Calculated properties

crystal & space group & system & theory & remark & result & experiment \\
\hline
GeSi$_{3}$ & C2/m & - & r2SCAN & - & lowest optical-branch frequency at the BZ center (negative for an imaginary mode) 99.85 1/cm; average κ$_{L}$ at 300 K 60.09 W/m·K; isotropic average of the lattice thermal conductivity tensor at 300 K in the absence of isotopic disorder 67.27 W/m·K & Si0.75Ge0.25 (alloy, amorphous): thermal conductivity 0.76 W/(m K) (film, differential 3-omega) \\
zinc molybdenum oxide (Zn$_{3}$MoO$_{6}$) & R3 & +2% isotropic strain within the (0001) plane & r2SCAN+D3(BJ)-ATM & - & lowest optical-branch frequency at the BZ center (negative for an imaginary mode) 61.61 1/cm; average electronic part of the relative permittivity 5.254; zero-frequency electronic refractive index (directional average) 2.292; Δn (n$_{e}$ − n$_{o}$) -0.154 & - \\
Mn2CoAl & F-43m & +3% shear strain between [110] and [001] & CHGNet 0.3.0 (machine-learned potential) & - & lowest optical-branch frequency at the BZ center (negative for an imaginary mode) 126.1 1/cm & - \\
intermetallic Zr$_{2}$AgAuZn$_{2}$ & P$\bar{6}$m2 & pressure: 2.5 GPa & PBEsol & - & lowest optical-branch frequency at the BZ center (negative for an imaginary mode) 86.35 1/cm & - \\
intermetallic Hf$_{2}$GaBi$_{3}$ & P$\bar{4}$m2 & pressure: 3 GPa & HSE06 & - & lowest optical-branch frequency at the BZ center (negative for an imaginary mode) 63.18 1/cm & - \\
intermetallic HfIrAl & F$\bar{4}$3m & - & LDA & - & lowest optical-branch frequency at the BZ center (negative for an imaginary mode) 144.6 1/cm & - \\
D022 Ni$_{3}$V & - & - & r2SCAN & - & lowest optical-branch frequency at the BZ center (negative for an imaginary mode) 213.8 1/cm & - \\
Ti3NbPd2 & P4/mmm & - & PET-OMat-S (machine-learned potential) & - & lowest optical-branch frequency at the BZ center (negative for an imaginary mode) 83.98 1/cm & - \\
Mg2Hf2Zr & I4/mmm & - & PBEsol & - & lowest optical-branch frequency at the BZ center (negative for an imaginary mode) 72.44 1/cm & - \\
Cd$_{3}$SeSn$_{2}$Te$_{4}$ & I4mm & fixed Pb$_{3}$Sn$_{2}$SeTe$_{4}$ cell & PET-OMAD-S (machine-learned potential) & doubtful: a control may not isolate what it is meant to, or may not be quite as described & lowest optical-branch frequency at the BZ center (negative for an imaginary mode) -72.98 1/cm & - \\
potassium aluminum hydride (K$_{2}$AlH$_{5}$) & P4/mmm & - & N12 & - & lowest optical-branch frequency at the BZ center (negative for an imaginary mode) 92.85 1/cm & - \\
NiAs-type NbS & - & -1.5% isotropic strain within the (10$\bar{1}$0) plane & r2SCAN & - & lowest optical-branch frequency at the BZ center (negative for an imaginary mode) 148.9 1/cm & - \\
chalcopyrite GeP$_{2}$Zn & - & - & r2SCAN & - & lowest optical-branch frequency at the BZ center (negative for an imaginary mode) 101.6 1/cm; average electronic part of the relative permittivity 10.55; zero-frequency electronic refractive index (directional average) 3.248 & electronic permittivity 10.07 (chalcopyrite), refractive index 3.14 (at 2300 nm) \\
ZnIn4N4S & R3m & - & PBEsol & - & lowest optical-branch frequency at the BZ center (negative for an imaginary mode) 42.17 1/cm & - \\
Al$_{2}$BInP$_{4}$ & R3m & - & r2SCAN & - & lowest optical-branch frequency at the BZ center (negative for an imaginary mode) 60.42 1/cm & - \\
intermetallic ZrIr$_{2}$Zn & P4/mmm & (110) in-plane biaxial strain of +1.5%, no out-of-plane cell relaxation & PBEsol & - & lowest optical-branch frequency at the BZ center (negative for an imaginary mode) 111.6 1/cm & - \\
intermetallic Nb$_{2}$Pb & I4/mmm & - & r2SCAN & - & lowest optical-branch frequency at the BZ center (negative for an imaginary mode) 136.4 1/cm & - \\
intermetallic Ta$_{3}$ZrW$_{2}$ & P4/mmm & - & HSE12 & - & lowest optical-branch frequency at the BZ center (negative for an imaginary mode) 45.44 1/cm & - \\
SrCaBr2 & R-3m & +3% uniaxial strain along [1-100], other dimensions held & PET-OMat-S (machine-learned potential) & - & lowest optical-branch frequency at the BZ center (negative for an imaginary mode) 30.31 1/cm & - \\
TiSn3S3Se5 & P3m1 & - & r2SCAN+D3(BJ) & - & lowest optical-branch frequency at the BZ center (negative for an imaginary mode) 15.62 1/cm & - \\
CoNi2Pd & R-3m & - & PBEsol & - & lowest optical-branch frequency at the BZ center (negative for an imaginary mode) 82.75 1/cm & - \\
potassium indium chloride (K$_{3}$In$_{2}$Cl$_{5}$) & I4/mmm & - & PBEsol & - & lowest optical-branch frequency at the BZ center (negative for an imaginary mode) 17.29 1/cm; average electronic part of the relative permittivity 3.768; zero-frequency electronic refractive index (directional average) 1.941 & - \\
H2AlCl5 & P1 & - & rVV10 & doubtful: this method may have relaxed the cell to another structure than the given one & lowest optical-branch frequency at the BZ center (negative for an imaginary mode) 47.22 1/cm & - \\
intermetallic Mg$_{2}$YIr$_{2}$ & I4/mmm & fixed Mg$_{2}$YFe$_{2}$ cell & HSE06 & - & lowest optical-branch frequency at the BZ center (negative for an imaginary mode) 40.12 1/cm & - \\
Al$_{3}$GaP$_{2}$Sb$_{2}$ & R3m & [11$\bar{2}$0], [1$\bar{1}$00] shear strain component = +2.4% & PET-MAD-S 1.6 (machine-learned potential) & - & lowest optical-branch frequency at the BZ center (negative for an imaginary mode) 44.79 1/cm & - \\
Al$_{5}$AsBi$_{2}$P$_{2}$ & C2 & - & PBEsol & - & lowest optical-branch frequency at the BZ center (negative for an imaginary mode) 66.04 1/cm & - \\
indium aluminum antimonide (In$_{3}$Al$_{4}$Sb$_{7}$) & R3m & - & r2SCAN & - & lowest optical-branch frequency at the BZ center (negative for an imaginary mode) 24.62 1/cm; average κ$_{L}$ at 300 K 15.50 W/m·K; κ$_{L}$ (⊥ c, 300 K) 18.07 W/m·K; κ$_{ph}$ ∥ c at 300 K 10.34 W/m·K; isotropic average of the lattice thermal conductivity tensor at 300 K in the absence of isotopic disorder 15.70 W/m·K & - \\
intermetallic SrCaAg$_{2}$ & Fm$\bar{3}$m & - & HSE06 & - & lowest optical-branch frequency at the BZ center (negative for an imaginary mode) 49.94 1/cm & - \\
Cd$_{4}$SSe$_{2}$Te & R3m & +1% isotropic strain within the (10$\bar{1}$0) plane & Stillinger-Weber (force field) & - & lowest optical-branch frequency at the BZ center (negative for an imaginary mode) 44.23 1/cm & - \\
B$_{4}$Ga$_{3}$P$_{7}$ & I$\bar{4}$m2 & -2% isotropic strain within the (100) plane & MACE-MPA-0 (machine-learned potential) & - & lowest optical-branch frequency at the BZ center (negative for an imaginary mode) 69.11 1/cm & - \\
Y2CuO2 & I4/mmm & - & MACE-MPA-0 (machine-learned potential) & - & lowest optical-branch frequency at the BZ center (negative for an imaginary mode) 45.74 1/cm & - \\
intermetallic HgLaScCd & F$\bar{4}$3m & - & PET-OMat-S (machine-learned potential) & - & lowest optical-branch frequency at the BZ center (negative for an imaginary mode) 57.28 1/cm & - \\